Relaxed structures from a DFT study of S on C's site at the 90° Shockley partial in C (Fd-3m)

They can include metastable forms and reference structures, such as a clean host or a free molecule. Learned potentials proposed many of the starting structures, and made any amorphous part.

The defect in the dipole's cell (C575S), relaxed in r2SCAN:
576
Lattice="12.3639 -12.4029 0.0097 13.8274 12.4029 -0.0127 0 0 10.0687" pbc="T T T"
C 14.333 -10.033 0.011
C 9.908 -8.517 0.008
C 14.276 -8.49 0.009
C 11.36 -7.988 0.008
C 15.701 -7.961 0.008
C 6.922 -6.462 0.011
C 11.338 -6.437 0.008
C 15.688 -6.436 0.008
C 12.798 -5.924 0.009
C 17.129 -5.931 0.003
C 12.819 -4.381 0.01
C 17.147 -4.413 0.008
C 14.286 -3.877 0.01
C 18.592 -3.927 0.018
C 9.896 -3.842 0.006
C 18.63 -2.4 0.027
C 9.959 -2.289 0.01
C 14.357 -2.336 0.011
C 2.355 -1.812 0.002
C 11.478 -1.793 0.012
C 15.83 -1.845 0.005
C 2.19 -0.244 0.023
C 11.631 -0.249 0.025
C 0.7 0.271 0.002
C 4.978 0.317 0.042
C 13.119 0.251 0.014
C 13.259 1.794 0.021
C 22.367 1.768 0
C 4.832 1.893 0.005
C 9 1.928 0.023
C 19.262 2.225 0.037
C 14.753 2.293 0.021
C 23.804 2.338 -0.004
C 10.434 2.374 0.015
C 14.826 3.839 0.026
C 19.272 3.811 0.02
C 10.49 3.899 0.015
C 11.938 4.389 0.017
C 16.31 4.352 0.016
C 20.758 4.352 0.006
C 7.639 5.947 0.001
C 11.959 5.924 0.013
C 16.326 5.914 0.008
C 9.082 6.437 0.014
C 13.406 6.433 0.011
C 17.794 6.439 0.005
C 9.075 7.948 0.019
C 17.765 8.008 -0.008
C 20.07 -1.932 0.11
C 8.777 0.446 0.178
C 20.4 -0.452 0.403
C 7.273 0.457 0.844
C 21.888 -0.438 1.076
C 6.947 1.944 1.141
C 7.66 -3.813 1.233
C 7.672 -2.232 1.203
C 22.107 -1.934 1.247
C 18.101 -0.327 1.236
C 24.73 0.265 1.228
C 5.483 4.458 1.232
C 11.221 7.975 1.249
C 15.565 8 1.244
C 12.644 8.507 1.225
C 17.019 8.53 1.249
C 12.581 10.054 1.223
C 13.995 10.581 1.232
C 13.846 12.151 1.239
C 10.745 -10.574 1.258
C 12.172 -10.042 1.264
C 12.106 -8.499 1.266
C 16.425 -8.469 1.261
C 9.146 -8.021 1.267
C 13.543 -7.978 1.267
C 9.128 -6.447 1.264
C 13.525 -6.439 1.267
C 17.843 -6.44 1.256
C 19.285 -5.956 1.267
C 6.182 -5.938 1.268
C 10.602 -5.924 1.267
C 14.971 -5.926 1.267
C 19.289 -4.457 1.275
C 10.617 -4.365 1.268
C 14.993 -4.394 1.267
C 6.168 -4.346 1.256
C 20.717 -3.965 1.307
C 12.103 -3.861 1.27
C 16.445 -3.899 1.267
C 20.713 -2.468 1.343
C 16.506 -2.365 1.266
C 3.126 -2.317 1.264
C 12.172 -2.316 1.272
C 17.956 -1.886 1.271
C 4.586 -1.759 1.276
C 13.664 -1.814 1.269
C 9.264 -1.74 1.252
C 13.802 -0.271 1.265
C 4.433 -0.197 1.338
C 9.517 -0.191 1.316
C 15.301 0.228 1.25
C 2.888 0.298 1.295
C 10.976 0.28 1.291
C 19.905 1.696 1.335
C 11.106 1.83 1.279
C 15.456 1.77 1.268
C 2.711 1.859 1.263
C 21.534 2.226 1.266
C 12.571 2.325 1.279
C 16.985 2.267 1.264
C 4.1 2.405 1.257
C 8.329 2.475 1.253
C 17.04 3.827 1.269
C 21.493 3.822 1.26
C 12.643 3.869 1.279
C 8.35 3.96 1.264
C 18.535 4.335 1.277
C 9.79 4.427 1.271
C 14.11 4.373 1.28
C 9.803 5.939 1.274
C 14.133 5.928 1.268
C 18.542 5.923 1.264
C 11.241 6.446 1.269
C 15.595 6.442 1.261
C 19.552 0.156 1.469
C 7.371 -0.158 2.318
C 7.019 -1.697 2.45
C 22.48 0.215 2.429
C 6.207 2.471 2.436
C 12.922 -10.556 2.521
C 14.335 -10.028 2.528
C 9.903 -8.521 2.522
C 14.277 -8.49 2.526
C 11.358 -7.99 2.524
C 15.701 -7.967 2.524
C 6.919 -6.463 2.527
C 11.337 -6.439 2.525
C 15.688 -6.442 2.524
C 8.391 -5.922 2.52
C 12.798 -5.925 2.526
C 17.125 -5.94 2.519
C 12.819 -4.382 2.526
C 17.138 -4.431 2.524
C 8.394 -4.338 2.511
C 18.575 -3.964 2.527
C 14.286 -3.877 2.526
C 5.431 -3.816 2.519
C 9.89 -3.836 2.527
C 18.594 -2.48 2.537
C 22.813 -2.384 2.508
C 9.943 -2.278 2.533
C 14.355 -2.337 2.525
C 5.388 -2.217 2.51
C 2.347 -1.806 2.514
C 11.472 -1.788 2.536
C 15.821 -1.842 2.521
C 15.95 -0.296 2.509
C 24.017 -0.261 2.453
C 2.185 -0.236 2.528
C 17.407 0.18 2.478
C 0.706 0.281 2.506
C 13.123 0.256 2.539
C 17.663 1.73 2.542
C 13.263 1.802 2.536
C 22.332 1.772 2.496
C 4.808 1.944 2.524
C 8.969 1.879 2.522
C 14.757 2.301 2.531
C 23.793 2.332 2.502
C 10.421 2.355 2.534
C 14.832 3.849 2.534
C 10.484 3.894 2.533
C 6.204 3.967 2.474
C 20.756 4.349 2.525
C 11.938 4.393 2.537
C 16.317 4.359 2.527
C 7.636 4.455 2.513
C 11.962 5.932 2.535
C 16.348 5.927 2.513
C 7.64 5.955 2.523
C 9.082 6.443 2.533
C 17.808 6.449 2.515
C 13.406 6.457 2.52
C 9.071 7.95 2.537
C 13.373 8.019 2.482
C 17.778 8.03 2.508
C 10.485 8.485 2.506
C 14.814 8.523 2.492
C 14.745 10.072 2.49
C 11.827 10.601 2.467
C 19.973 -1.945 2.642
C 11.625 -0.245 2.553
C 8.824 0.318 2.557
C 19.253 2.23 2.584
C 19.266 3.811 2.553
C 5.029 0.448 2.694
C 19.648 -0.46 2.941
C 6.521 0.454 3.376
C 18.147 -0.455 3.614
C 21.938 -0.306 3.729
C 24.721 0.271 3.734
C 6.85 1.934 3.672
C 14.201 5.917 3.729
C 12.596 8.618 3.682
C 12.555 10.12 3.701
C 13.99 10.61 3.736
C 13.85 12.164 3.74
C 10.735 -10.574 3.773
C 12.167 -10.043 3.78
C 12.103 -8.5 3.783
C 16.424 -8.463 3.788
C 9.156 -8.005 3.784
C 13.542 -7.98 3.784
C 9.135 -6.44 3.78
C 13.523 -6.44 3.785
C 17.845 -6.439 3.776
C 6.179 -5.94 3.786
C 10.604 -5.92 3.783
C 14.969 -5.929 3.783
C 19.286 -5.949 3.789
C 6.166 -4.351 3.777
C 10.62 -4.365 3.783
C 14.989 -4.4 3.784
C 19.29 -4.446 3.795
C 20.721 -3.953 3.814
C 12.105 -3.861 3.785
C 16.437 -3.908 3.782
C 7.655 -3.814 3.769
C 16.491 -2.385 3.782
C 20.711 -2.447 3.846
C 3.116 -2.321 3.77
C 12.176 -2.318 3.788
C 7.664 -2.23 3.751
C 17.924 -1.936 3.769
C 22.081 -1.879 3.766
C 4.554 -1.758 3.772
C 13.667 -1.813 3.785
C 9.224 -1.741 3.811
C 13.806 -0.27 3.789
C 4.285 -0.188 3.835
C 15.295 0.23 3.775
C 2.839 0.296 3.797
C 10.928 0.287 3.825
C 11.098 1.832 3.798
C 15.451 1.77 3.788
C 2.706 1.865 3.78
C 12.573 2.326 3.796
C 16.969 2.275 3.784
C 21.58 2.298 3.788
C 4.1 2.421 3.784
C 8.294 2.395 3.763
C 17.035 3.83 3.787
C 8.334 3.925 3.773
C 12.646 3.878 3.798
C 21.523 3.852 3.78
C 18.529 4.343 3.795
C 9.783 4.412 3.788
C 14.121 4.367 3.8
C 5.486 4.455 3.753
C 9.794 5.937 3.79
C 18.535 5.923 3.783
C 15.621 6.444 3.768
C 11.237 6.456 3.784
C 11.206 7.998 3.753
C 15.557 8.013 3.752
C 17.011 8.531 3.762
C 9.371 -0.195 3.861
C 20.127 1.725 3.856
C 20.492 0.181 3.984
C 6.426 -0.178 4.83
C 13.293 8.244 4.883
C 12.919 -10.558 5.043
C 14.333 -10.03 5.046
C 9.907 -8.517 5.043
C 14.276 -8.489 5.044
C 11.36 -7.987 5.043
C 15.701 -7.96 5.043
C 6.919 -6.463 5.046
C 11.338 -6.437 5.043
C 15.689 -6.435 5.042
C 8.392 -5.925 5.037
C 12.798 -5.924 5.043
C 17.13 -5.93 5.037
C 12.819 -4.381 5.044
C 17.147 -4.412 5.042
C 8.398 -4.348 5.027
C 14.286 -3.876 5.043
C 5.394 -3.85 5.034
C 9.895 -3.842 5.041
C 22.815 -2.399 5.019
C 5.336 -2.293 5.024
C 9.959 -2.289 5.044
C 14.357 -2.335 5.043
C 2.356 -1.795 5.035
C 11.478 -1.793 5.045
C 15.83 -1.842 5.035
C 6.793 -1.725 4.961
C 15.999 -0.303 5.008
C 24.073 -0.262 4.997
C 17.554 0.184 4.966
C 22.63 0.206 4.97
C 0.7 0.281 5.037
C 13.12 0.251 5.046
C 17.703 1.729 5.016
C 22.364 1.771 5.035
C 4.832 1.893 5.04
C 14.758 2.285 5.047
C 23.803 2.34 5.032
C 6.208 2.45 4.969
C 6.199 3.956 5.003
C 16.315 4.341 5.049
C 7.634 4.445 5.028
C 20.756 4.351 5.04
C 7.638 5.949 5.035
C 16.33 5.897 5.048
C 17.791 6.434 5.041
C 17.758 8.005 5.027
C 10.49 8.482 5.018
C 14.796 8.57 4.985
C 14.752 10.095 5.003
C 11.836 10.585 4.994
C 18.593 -3.927 5.053
C 18.63 -2.398 5.061
C 20.071 -1.931 5.145
C 2.193 -0.233 5.057
C 11.631 -0.249 5.058
C 4.978 0.318 5.078
C 13.26 1.793 5.052
C 9 1.928 5.058
C 19.26 2.226 5.07
C 10.434 2.373 5.051
C 14.839 3.817 5.064
C 19.27 3.81 5.053
C 10.49 3.899 5.054
C 11.944 4.388 5.064
C 11.886 5.924 5.08
C 9.078 6.443 5.051
C 9.07 7.955 5.054
C 8.777 0.446 5.212
S 13.501 6.562 5.179
C 20.4 -0.451 5.439
C 7.273 0.457 5.878
C 21.89 -0.437 6.114
C 7.671 -2.234 6.237
C 6.947 1.943 6.175
C 12.622 8.556 6.244
C 10.744 -10.576 6.296
C 12.171 -10.043 6.301
C 12.105 -8.499 6.301
C 16.425 -8.469 6.295
C 9.146 -8.022 6.302
C 13.543 -7.979 6.302
C 9.127 -6.447 6.299
C 13.524 -6.439 6.302
C 17.842 -6.44 6.291
C 19.284 -5.956 6.303
C 6.179 -5.941 6.304
C 10.601 -5.924 6.302
C 14.971 -5.926 6.301
C 19.29 -4.456 6.311
C 10.617 -4.365 6.302
C 14.993 -4.393 6.301
C 6.165 -4.349 6.291
C 20.718 -3.964 6.345
C 12.103 -3.862 6.304
C 16.445 -3.897 6.3
C 7.658 -3.814 6.267
C 16.506 -2.363 6.299
C 3.115 -2.324 6.296
C 12.172 -2.317 6.306
C 17.956 -1.885 6.305
C 22.11 -1.933 6.285
C 4.581 -1.765 6.311
C 13.664 -1.815 6.302
C 9.262 -1.742 6.286
C 13.802 -0.274 6.298
C 18.1 -0.326 6.27
C 15.303 0.223 6.283
C 2.887 0.298 6.331
C 10.974 0.275 6.325
C 24.73 0.261 6.269
C 11.103 1.819 6.314
C 15.46 1.756 6.305
C 2.71 1.859 6.299
C 21.534 2.225 6.302
C 12.568 2.304 6.317
C 16.988 2.259 6.3
C 4.099 2.405 6.292
C 8.328 2.474 6.288
C 12.647 3.832 6.33
C 17.044 3.814 6.308
C 21.492 3.821 6.295
C 8.348 3.959 6.299
C 18.534 4.33 6.314
C 9.786 4.425 6.309
C 5.482 4.458 6.267
C 9.786 5.941 6.32
C 18.537 5.917 6.302
C 11.216 6.449 6.323
C 15.611 6.373 6.332
C 11.213 7.988 6.279
C 15.519 7.968 6.269
C 16.999 8.514 6.277
C 12.57 10.075 6.266
C 13.992 10.587 6.268
C 13.846 12.153 6.275
C 20.715 -2.467 6.38
C 4.431 -0.2 6.372
C 9.516 -0.194 6.35
C 19.904 1.696 6.37
C 14.146 4.243 6.374
C 19.551 0.155 6.503
C 14.221 5.679 6.461
C 7.37 -0.16 7.352
C 8.393 -4.339 7.545
C 5.383 -2.223 7.544
C 2.342 -1.819 7.549
C 7.017 -1.699 7.484
C 15.951 -0.3 7.546
C 24.027 -0.279 7.505
C 17.408 0.178 7.514
C 22.484 0.207 7.469
C 0.705 0.272 7.544
C 22.334 1.767 7.532
C 23.794 2.328 7.539
C 6.205 2.47 7.471
C 6.203 3.965 7.509
C 7.632 4.454 7.548
C 13.387 7.955 7.495
C 17.768 8.017 7.541
C 10.495 8.477 7.549
C 14.807 8.489 7.522
C 14.742 10.049 7.525
C 11.84 10.567 7.525
C 12.922 -10.562 7.559
C 14.334 -10.031 7.564
C 9.904 -8.523 7.558
C 14.276 -8.491 7.561
C 11.358 -7.991 7.559
C 15.7 -7.968 7.558
C 6.919 -6.465 7.562
C 11.337 -6.44 7.559
C 15.687 -6.443 7.559
C 8.39 -5.923 7.555
C 12.798 -5.925 7.56
C 17.124 -5.94 7.554
C 12.819 -4.382 7.561
C 17.138 -4.431 7.559
C 18.576 -3.964 7.562
C 14.285 -3.877 7.56
C 5.425 -3.822 7.552
C 9.889 -3.837 7.561
C 18.595 -2.48 7.572
C 22.819 -2.395 7.551
C 9.942 -2.28 7.567
C 14.355 -2.338 7.56
C 11.471 -1.791 7.571
C 15.821 -1.843 7.556
C 11.624 -0.251 7.588
C 2.183 -0.244 7.562
C 13.123 0.246 7.576
C 8.822 0.315 7.591
C 17.665 1.725 7.58
C 13.264 1.781 7.577
C 4.807 1.942 7.558
C 8.967 1.875 7.557
C 19.254 2.227 7.62
C 10.417 2.346 7.568
C 14.769 2.255 7.591
C 14.848 3.764 7.608
C 19.267 3.808 7.59
C 10.479 3.883 7.568
C 16.324 4.324 7.579
C 20.757 4.347 7.56
C 11.934 4.369 7.574
C 11.958 5.902 7.57
C 16.348 5.894 7.575
C 7.635 5.954 7.561
C 9.074 6.439 7.574
C 13.42 6.373 7.59
C 17.806 6.436 7.562
C 9.075 7.946 7.577
C 19.974 -1.946 7.678
C 5.027 0.444 7.728
C 19.648 -0.461 7.976
C 6.519 0.452 8.41
C 18.148 -0.457 8.65
C 6.849 1.932 8.706
C 10.737 -10.581 8.809
C 12.168 -10.047 8.815
C 12.103 -8.502 8.818
C 16.423 -8.464 8.822
C 9.157 -8.005 8.819
C 13.541 -7.981 8.819
C 9.135 -6.441 8.815
C 13.523 -6.441 8.819
C 17.843 -6.44 8.811
C 19.284 -5.95 8.825
C 6.181 -5.942 8.821
C 10.604 -5.92 8.817
C 14.968 -5.93 8.818
C 6.166 -4.352 8.81
C 10.619 -4.365 8.818
C 14.989 -4.4 8.819
C 19.291 -4.447 8.831
C 12.105 -3.862 8.82
C 16.436 -3.909 8.817
C 7.655 -3.815 8.802
C 16.491 -2.387 8.818
C 3.113 -2.332 8.804
C 12.176 -2.319 8.823
C 7.663 -2.231 8.785
C 17.924 -1.937 8.804
C 22.086 -1.888 8.804
C 4.552 -1.764 8.806
C 13.667 -1.816 8.822
C 9.224 -1.742 8.846
C 13.806 -0.276 8.828
C 21.94 -0.312 8.765
C 15.298 0.218 8.821
C 2.837 0.288 8.832
C 24.726 0.256 8.774
C 15.455 1.749 8.84
C 11.095 1.824 8.833
C 2.705 1.861 8.815
C 12.569 2.312 8.831
C 16.973 2.266 8.828
C 21.582 2.295 8.823
C 4.099 2.419 8.818
C 8.292 2.392 8.798
C 17.04 3.82 8.831
C 8.33 3.921 8.807
C 12.642 3.852 8.834
C 21.524 3.85 8.815
C 14.116 4.34 8.843
C 18.532 4.339 8.834
C 9.777 4.405 8.822
C 5.485 4.454 8.788
C 9.794 5.925 8.824
C 14.134 5.895 8.843
C 18.539 5.921 8.821
C 11.238 6.428 8.818
C 15.593 6.422 8.819
C 11.224 7.958 8.797
C 15.559 7.981 8.792
C 12.648 8.482 8.773
C 17.009 8.518 8.796
C 12.588 10.037 8.777
C 13.999 10.569 8.784
C 13.852 12.143 8.78
C 20.724 -3.956 8.85
C 20.714 -2.45 8.882
C 4.283 -0.192 8.869
C 9.37 -0.197 8.896
C 10.925 0.283 8.86
C 20.129 1.723 8.891
C 20.493 0.178 9.019
C 6.427 -0.178 9.864
C 6.794 -1.724 9.994
C 16 -0.309 10.049
C 24.08 -0.277 10.03
C 17.555 0.182 10.004
C 22.634 0.198 10.003
C 6.207 2.45 10.003
C 6.199 3.955 10.037
C 13.382 7.982 10.043
C 14.818 8.505 10.048
C 14.751 10.056 10.047
C 11.85 10.551 10.035
C 12.92 -10.562 10.075
C 8.394 -5.925 10.071
C 8.398 -4.348 10.061
C 5.398 -3.848 10.067
C 22.821 -2.414 10.055
C 5.338 -2.292 10.057
C 17.705 1.726 10.055
C 7.633 4.444 10.062
C 10.5 8.466 10.054
